DFT results

- CH3CH2CH2C* → CH2CH2CH2C* + H* on Ru(0001): RPBE//rev-vdW-DF2 activation barrier from the adsorbed reactant 0.90 eV
- the reaction C2H4* → CH2CH* + H* on Mo(110) precovered with 8.0 O per nm², 1.12 nm² cell: RPBE//rev-vdW-DF2 (remark: the layer rearranges into a higher form than its reference, and a lower one may exist) activation barrier from the adsorbed reactant 0.78 eV, reverse activation barrier from the separately adsorbed products 0.59 eV, energy of the transition state less that on the clean surface, both relative to the gas 0.94 eV
- the reaction Rh(C2H4)(CO)2* → Rh(CO)2* + C2H4* on Rh(111): RPBE//rev-vdW-DF2 (remark: DFT didn't follow the whole path) activation barrier from the adsorbed reactant 0.90 eV